Computed values

formula  symmetry  system  functional  DOS within ~0.2 eV of E$_F$ [states/eV per atom]  avg. Fermi velocity v$_F$ [10⁵ m/s]
W$_3$Re  Immm  -0.8% uniaxial deformation along [010]  SCAN  0.580  6.732